## amorphous mixed oxide of indium, gallium and zinc in the atomic proportions 2:3:1, O atom (bonded to 2 In and 1 Ga; 1.62 Å from the defect) at interstitial H (charge -1; as a hydroxyl; nearest metals Ga at 2.5 Å, Ga at 2.6 Å, Ga at 2.6 Å, In at 2.9 Å and In at 2.9 Å)
DFT-r2SCAN results
remark: such values missed their lab check; a learned potential made the glass; it may ionize in a larger cell; metals trap two of the electrons, and in HSE06 such forms are almost never as stable as charge +1
C_Q(¹⁷O): 3.71 MHz
asymmetry ηQ of the quadrupole coupling tensor: 0.34

## HfO₂ in the antipolar Pbca structure, dual-substituted on the cation sublattice with 6.25% La and 3.12% W, fully relaxed Hf₂₉La₂WO₆₄ supercell, one special quasi-random structure
DFT-PBEsol results
remark: not checked against measurements
shortest axis of the pseudocubic unit cell: 5.032 Å
intermediate pseudocubic lattice constant: 5.083 Å
longest pseudocubic lattice constant: 5.241 Å

## vacant O site in low-density amorphous InGaZnO₄ (mass density 5.24 g/cm³), 168-atom cell, configuration 6, Fermi energy at the conduction band edge, ½O₂ reference
HSE06 (relaxed in HSE06) results
remark: a learned potential made the glass; not checked against measurements; corrected for the glass's own relaxation
ΔEf of the most stable configuration among the sites, q = +2: 2.80 eV

## the gas-phase reaction PtF4 → PtF3 + F
r2SCAN-D4//PBE0-D3(BJ) results
remark: not checked against measurements; spin-orbit coupling is treated only roughly
DH_298 (bond dissociation enthalpy): 337.5 kJ/mol

## clean Ru(0001) surface, tetrakis(tert-butoxo)hafnium adsorbed, surface cell area 1.57 nm²
transition-state theory on optB88-vdW//r2SCAN+rVV10 results
remark: not checked against measurements
Arrhenius activation energy Ea,des for desorption of the intact molecule, T = 250 °C: 2.42 eV
base-10 logarithm of the rate constant for desorption of the intact molecule in s⁻¹ at 150 °C: -6.2
base-10 logarithm of the rate constant for desorption of the intact molecule in s⁻¹ at 250 °C: -0.7
base-10 logarithm of the rate constant for desorption of the intact molecule in s⁻¹ at 350 °C: 3.0
base-10 logarithm of the rate constant for desorption of the intact molecule in s⁻¹ at 450 °C: 5.7

## intermediate in the aqueous cleavage of the Si-O bond of Si(C3H7)(OH)2-OSiH3 (a cluster model of a low-k film or a silane's monolayer) by acid hydrolysis with H3O⁺, 3 further explicit waters, etchant at 1 mol/L, associative path; at this point: adduct
ωB97M-V/SMD//B3LYP-D4 results
Si-O Wiberg bond order (bond to the leaving group): 0.44
IAO charge on the central Si atom: 1.79 e
IAO partial charge of the leaving oxygen atom: -0.85 e

## (2×2)-O_fcc/Ir(111) at θ_O = 0.25, C atom (bonded to 3 H and Pt; 5.4 Å above the adsorbate-free surface's top heavy atom) of intact adsorbed Pt(MeCp)Me3, areal coverage of 0.98 per square nanometer
RPBE ΔSCF on r2SCAN+rVV10 geometries results
remark: not checked against measurements; a charge-transfer final state, so the main line may lie higher
C 1s binding energy shift relative to C bonded to 3 H and Pt in gas-phase MeCpPtMe3, with the work function of the adsorbate-free surface added: 0.33 eV

## the reaction RuSi(s) + RuCl4(g) → 2 Ru(s) + SiCl4(g)
rev-vdW-DF2 results
remark: this method missed its lab check, putting depositions too far uphill
reaction energy (electronic): -3.69 eV
ΔrG at 200 °C, pi = 1 bar for every gas: -3.50 eV
ΔrG at 300 °C, pi = 1 bar for every gas: -3.47 eV
ΔrG at 400 °C, pi = 1 bar for every gas: -3.43 eV

## cubic Pt (No. 225), CTB on (111), εzz = −3% (z ∥ plane normal), enthalpy at the corresponding fixed σzz
DFT-r2SCAN results
remark: rough
expansion normal to the fault plane: 0.03 Å

## bilayer of a-HfO₂ on top of a-SiO₂, Si atom (bonded to 3 O at 1.69 to 1.78 Å; 1.5 Å from the defect's centre; 2.1 Å into the amorphous SiO2 from the interface) at an O vacancy (charge -1; spin moment 1 μB; 3.1 Å into the amorphous SiO2 from the interface) in a stack
HSE06 ΔSCF results
remark: atoms' shifts narrowly missed their lab check; one small model of the interface; the mean of any spin-split line; the frozen core made Si's shifts 12% too large in test molecules; not converged with the cell's size
defect-induced shift in the Si 2p binding energy of the same atom: -2.55 eV

## 2H-MoSe₂, Nb_Mo center
DD-RSH-CAM results
remark: this method missed its lab check
upper limit of the stable charge-state range: 0.00 e
lower limit of the stable charge states: -1 e

## amorphous mixed oxide of indium, gallium and zinc in the atomic proportions 5:1:6, O atom (bonded to 1 In and 3 Zn; 3.92 Å from the defect) at interstitial H (charge -1; as a hydroxyl; nearest metals In at 2.2 Å, Zn at 2.4 Å, Zn at 2.5 Å, In at 2.5 Å and In at 2.9 Å)
HSE06 on r2SCAN geometries results
remark: such values missed their lab check; a learned potential made the glass; metals trap two of the electrons, and in HSE06 such forms are almost never as stable as charge +1; includes a lasting rearrangement of the glass
C_Q(¹⁷O): 4.24 MHz

## Ag_6/ZnO(10-10) (wurtzite, bare surface), most stable of the structures adsorbed flat
r2SCAN+rVV10 results
shortest Ag-Ag bond length in the cluster: 2.70 Å
distance to the nearest surface O atom: 2.32 Å
sum of the Bader charges of the cluster atoms: 0.53 e
Hirshfeld net spin population N↑ − N↓ of the cluster: 0.0 Bohr magnetons
E_adh (vs. isolated cluster at its as-adsorbed geometry, positive if bound): 4.58 eV

## orthorhombic TiSi (No. 62), randomly distributed Ti vacancies, defect-to-lattice-site ratio 12.0:100, corresponding to 24% of the titanium positions
LDA on PBEsol geometries results
density of states at the Fermi level: 0.58 states/(eV atom)

## reaction CH4* → CH3* + H* on tetragonal WSi2(112)
non-spin-polarized r2SCAN+rVV10//rev-vdW-DF2 in VASP results
remark: the same calculation in rev-vdW-DF2 missed its lab check; these minima needn't be the lowest
forward activation energy from the local minimum immediately preceding the transition state: 1.402 eV
reverse activation barrier from the local minimum immediately after the transition state: 1.808 eV

## elementary step COH* → OH* + C* on the Ru/Si-terminated (110) surface of RuSi in the CsCl structure
harmonic transition-state theory on rev-vdW-DF2 results
remark: this method missed its lab check on barriers; the surface itself rearranges
log10 of the rate constant of the forward reaction in s⁻¹ at 200 °C: 1.5
log10 of the rate constant of the forward reaction in s⁻¹ at 300 °C: 3.5
log10 of the rate constant of the forward reaction in s⁻¹ at 400 °C: 4.9

## polar orthorhombic (Pca21) HfO2 with Ga on 12.5% of the cation sites and Nb on 12.5% of the cation sites, stress-free, one quasi-random Hf24Ga4Nb4O64 cell, uniform polarization reversal with the polar and spacer layers swapping roles
DFT-r2SCAN results
remark: the same calculation in r2SCAN+rVV10 missed its lab check; real films switch at far lower fields
intrinsic switching field from the maximum slope of the energy path, forward: 13.4 MV/cm
intrinsic coercive field from max. dE/dP along the path, backward switching: 10.7 MV/cm

## orthorhombic NiSi (No. 62), N substituting for Ni in an off-center position
LAK + defect scattering theory results
remark: not checked against measurements
isotropic average of the dilute-limit defect resistivity per at.%: 27.3 μΩ cm per at.%

## OH⁻ attack in aqueous solution that breaks the Si–Si bond of SiF-Si below the dimer of a nine-atom Si(100) cluster passivated with hydrogen, associative pathway, 3 additional explicit waters, etchant concentration 1 mol/L
LC-ωPBE-D3(BJ)/SMD//B3LYP-D4 results
remark: this method missed its lab check
free energy of the pre-reaction complex with respect to the isolated reactants at 25 °C: 36.8 kJ/mol
G(TS1) − G(separated reactants) for Si–O bond formation with H transfer at 25 °C: 43.6 kJ/mol
ΔG for forming the first intermediate, an adduct, from the separate reactants at 25 °C: -15.4 kJ/mol
ΔG‡ of TS2 (Si–Si scission, 25 °C) measured from the separated reactants: 19.0 kJ/mol
ΔG of the second intermediate vs. separated reactants (bond broken, new group bound to the center, 25 °C): 11.8 kJ/mol
ΔG(TS3, H transfer) vs. separated reactants at 25 °C: 13.8 kJ/mol

## non-crystalline HfF₄, reaction HfH2* + F* + H2(g) → HfH3* + HF(g) at a top Hf atom (originally bonded to 6 F), 1.39 nm² supercell
r2SCAN+rVV10 results
remark: not checked against measurements; includes a rearrangement of the surface; one site of one small amorphous model
ΔE of ligand uptake: 2.08 eV

## amorphous mixed oxide of indium, gallium and zinc in the atomic proportions 1:2:1, O atom (bonded to 1 In, 2 Ga and 1 Zn; to 1 In and 2 Ga without the defect; 3.65 Å from the defect) at interstitial H (charge -1; as a hydroxyl; nearest metals Zn at 2.3 Å, Ga at 2.4 Å, Zn at 2.9 Å, In at 2.9 Å and Ga at 3.0 Å)
HSE06 on r2SCAN geometries results
remark: such values missed their lab check; a learned potential made the glass; metals trap two of the electrons, and in HSE06 such forms are almost never as stable as charge +1; includes a lasting rearrangement of the glass
C_Q(¹⁷O): -2.86 MHz

## surface step AlCl* + H* → Al* + HCl* on a CoAl(110) surface terminated by both Al and Co
r2SCAN+rVV10//rev-vdW-DF2 results
remark: the same calculation in rev-vdW-DF2 missed its lab check; no saddle was found on the path; the slab's lower magnetic state isn't used; the top lies below the separated reactants or products
peak energy of the proposed reaction pathway with respect to the separately adsorbed reactants: 2.77 eV

## non-crystalline In-Zn oxide of metal composition In:Zn = 1:3, O atom (bonded to 1 In and 3 Zn; 2.75 Å from the defect) at an O vacancy holding one H (charge +1; as H on metal; the missing O was bonded to 1 In and 3 Zn; nearest metals In at 1.9 Å, Zn at 2.0 Å, Zn at 2.0 Å, Zn at 2.3 Å and Zn at 3.4 Å)
HSE06 on r2SCAN geometries results
remark: such values missed their lab check; a learned potential made the glass; includes a lasting rearrangement of the glass
C_Q(¹⁷O): 4.32 MHz

## wurtzite AlN, (0001) film at -1% biaxial strain
DFT-r2SCAN results
remark: not checked against measurements
lattice constant a: 3.076 Å
unit-cell dimension along the c axis: 5.006 Å